When a (0 1 0)-oriented surface of orthorhombic GaIr₂La₂ (Cmce) is calculated with PET-MAD, the transition-state energy for splitting N2 by a learned potential, which relaxed the structures is 0.49 eV, the adsorption energy of whole N2 by a learned potential, which relaxed the structures is -0.91 eV and the energy of N2's fragments side by side by a learned potential, which relaxed the structures is -1.17 eV.

We ran PET-MAD on the (001) surface of LiCaRu4As4 (P4mm) and found that its transition-state energy for splitting N2 by a learned potential, which relaxed the structures is 2.24 eV, its adsorption energy of whole N2 by a learned potential, which relaxed the structures is -0.64 eV and its energy of N2's fragments side by side by a learned potential, which relaxed the structures is 1.48 eV.